Relaxed structures from a DFT study of these cases:
- a Ge dangling bond (backed by two Si and one Ge) with Sb in place of the Ge near the interface of SiO2 on relaxed Si0.5Ge0.5(001)
- a Ge dangling bond (backed by two Si and one Ge) near the interface of SiO2 on relaxed Si0.5Ge0.5(001)

They can include metastable forms and reference structures, such as a clean host or a free molecule. Learned potentials proposed many of the starting structures, and made any amorphous part.

A periodic cell (Ge46H3O72SbSi89, charge +3, net moment 1 μB), relaxed in HSE06:
211
Lattice="11.1006 0 0 0 11.1006 0 0.0499 0.6202 30.3851" pbc="T T T"
O 10.438 5.568 0.154
O 10.945 0.338 0.379
O 5.375 9.168 0.416
Ge 6.632 1.141 0.505
Ge 1.677 7.328 0.46
O 3.534 10.936 0.494
Si 4.698 4.789 0.715
Si 0.954 1.457 0.786
Si 6.632 6.284 0.751
Si 9.911 10.255 0.816
Si 9.536 4.454 0.9
Si 5.859 8.301 1.714
Si 2.709 0.321 1.843
Ge 5.628 2.921 1.914
Si 2.842 5.75 1.878
Ge 0.104 8.55 1.938
Si 8.217 0.17 2.055
Ge 10.985 3.042 2.115
Si 8.208 5.643 2.342
Ge 4.222 7.195 3.213
Ge 4.124 1.605 3.292
Si 1.464 4.388 3.298
Si 6.984 9.74 3.296
Si 1.516 9.9 3.294
Ge 9.59 1.582 3.443
Ge 9.73 7.178 3.351
Si 6.933 4.161 3.533
Ge 0.037 0.133 4.708
Si 2.791 3.008 4.723
Ge 0.038 5.72 4.731
Ge 5.506 5.703 4.731
Si 2.859 8.543 4.707
Ge 5.534 11.186 4.65
Si 8.365 8.533 4.782
Si 8.318 2.928 4.94
Ge 1.436 1.575 6.088
Si 4.122 4.351 6.13
Si 9.734 4.354 6.145
Ge 1.469 7.135 6.085
Ge 6.995 7.08 6.1
Si 4.161 9.891 6.108
Si 9.729 9.894 6.126
Ge 6.933 1.456 6.151
Si 2.797 0.154 7.505
Ge 0.043 2.981 7.528
Ge 5.546 2.967 7.52
Si 2.778 5.712 7.535
Si 8.35 5.696 7.532
Ge 0.044 8.533 7.527
Ge 5.585 8.531 7.503
Si 8.353 11.213 7.548
Ge 4.139 1.56 8.909
Ge 9.714 1.559 8.888
Si 1.434 4.345 8.907
Si 6.992 4.321 8.887
Ge 4.16 7.125 8.878
Ge 9.709 7.111 8.898
Si 1.455 9.899 8.902
Si 6.987 9.873 8.905
Si 2.793 2.994 10.304
Si 8.363 2.97 10.288
Ge 5.568 5.699 10.281
Ge 11.114 5.688 10.314
Si 2.813 8.531 10.302
Si 8.327 8.514 10.291
Ge 0.043 11.264 10.311
Ge 5.588 11.258 10.307
Si 9.695 9.877 11.623
Ge 1.455 1.601 11.712
Ge 7.012 1.59 11.693
Si 9.698 4.319 11.687
Si 4.151 4.356 11.664
Ge 1.464 7.086 11.674
Ge 6.961 7.117 11.682
Si 4.174 9.895 11.671
Si 8.311 5.676 13.043
Ge 11.094 8.506 12.992
Si 8.379 11.231 13.041
Ge 0.036 3.025 13.13
Ge 5.596 3.058 13.06
Si 2.804 5.667 13.108
Ge 5.537 8.524 13.102
Si 2.855 11.278 13.06
Si 1.409 9.894 14.293
Ge 4.257 1.61 14.445
Ge 9.711 1.558 14.443
Ge 9.725 7.022 14.377
Si 7.026 9.869 14.411
Si 6.927 4.448 14.512
Ge 4.09 7.122 14.513
Si 1.466 4.347 14.57
Si 8.307 3.001 15.75
Si 8.422 8.49 15.72
Si 2.616 8.538 15.78
Ge 0.111 11.258 15.776
Ge 5.709 11.263 15.819
Si 2.833 2.911 15.917
Ge 0.047 5.777 15.946
Ge 5.529 5.837 16.003
Si 10.195 9.454 16.926
Ge 3.744 10.296 16.878
Si 2.031 0.902 17.003
Si 0.797 7.785 17.128
Si 7.087 1.602 17.164
Si 7.022 7.338 17.215
Si 4.145 4.346 17.311
Sb 9.998 3.927 17.428
O 8.243 0.938 18.155
O 6.405 8.537 18.195
H 3.945 9.945 18.346
Si 5.507 2.78 18.429
O 3.117 5.114 18.391
O 7.758 6.417 18.376
O 9.76 9.887 18.457
O 1.884 0.803 18.659
O 0.92 7.735 18.788
O 4.326 1.773 18.949
Si 8.909 11.027 19.215
Si 2.855 1.683 19.614
Si 2.173 4.656 19.642
O 0.698 5.32 19.594
O 2.05 3.072 19.651
O 6.395 3.298 19.694
Si 6.572 9.108 19.675
Si 8.227 6.498 19.899
O 7.654 10.242 19.928
Si 0.261 6.839 19.958
O 9.734 6.975 20.003
O 9.852 0.677 20.299
O 5.15 9.523 20.264
O 7.937 5.165 20.709
O 7.187 7.745 20.662
Si 6.573 4.289 20.936
O 5.359 5.35 20.906
O 3.165 1.159 21.095
O 2.784 5.059 21.074
O 3.8 7.437 21.099
O 0.759 7.249 21.427
Si 4.31 8.899 21.512
Si 4.021 5.913 21.597
Si 10.45 11.433 21.776
O 3.106 9.818 21.988
O 10.01 9.906 22.023
O 0.947 11.452 22.006
Si 2.535 11.327 22.239
O 6.686 3.442 22.273
Si 6.879 7.853 22.416
O 5.516 8.67 22.599
O 9.767 1.288 22.863
O 6.822 6.384 23.008
Si 0.553 6.954 23.002
O 8.094 8.61 23.033
O 4.118 5.81 23.197
O 11.001 5.508 23.28
Si 9.572 9.134 23.351
O 3.034 0.644 23.709
O 10.636 7.999 23.662
Si 6.475 3.034 23.82
O 1.95 7.107 23.761
O 5.094 2.246 23.975
O 7.628 2.002 24.243
Si 9.237 1.983 24.214
O 9.755 3.484 24.175
Si 3.186 6.33 24.421
Si 10.086 4.997 24.512
Si 7.139 5.895 24.548
O 9.411 10.029 24.646
O 6.522 4.409 24.694
O 8.734 5.867 24.669
Si 3.983 1.406 24.777
O 2.741 5.059 25.281
O 3.97 7.394 25.329
O 9.751 1.267 25.57
O 3.067 2.472 25.552
O 6.53 6.997 25.566
O 10.869 5.1 25.908
Si 10.055 10.815 25.874
O 4.66 11.51 25.865
O 0.558 10.593 25.992
Si 3.138 3.885 26.301
Si 5.209 7.573 26.343
O 5.244 9.126 26.795
O 4.58 4.155 26.97
Si 4.447 10.504 27.123
O 9.392 10.239 27.235
O 2.85 10.265 27.27
Si 1.375 10.879 27.368
O 2.118 3.85 27.523
Si 10.592 5.021 27.485
O 1.312 1.359 27.645
O 5.02 6.667 27.665
O 9.089 5.531 27.826
O 10.774 3.5 28.05
Si 5.156 5.119 28.119
O 0.546 6.029 28.201
Si 1.138 2.826 28.259
O 6.692 4.655 28.299
Si 10.107 9.686 28.572
O 0.567 10.152 28.571
O 4.941 11.119 28.558
O 10.165 8.091 28.745
Si 7.967 5.364 28.968
Si 0.134 7.045 29.385
O 4.397 4.991 29.546
H 7.409 2.298 29.667
O 7.438 6.76 29.654
O 1.545 2.782 29.819
O 9.303 10.303 29.828
O 8.591 4.425 30.154
Si 5.026 11.236 30.182
H 2.761 8.956 30.353
